HSE06 on r2SCAN geometries gives an O atom (bonded to 2 In and 1 Zn; 3.02 Å from the defect) at interstitial H (charge +1; as a hydroxyl; nearest metals Ga at 2.5 Å, Ga at 2.6 Å, In at 2.6 Å, In at 2.7 Å and In at 2.7 Å) in amorphous InGaZnO4 (cooled at 3 K/ps) (remark: such values missed their lab check; a learned potential made the glass) a C_Q(¹⁷O) of 4.63 MHz.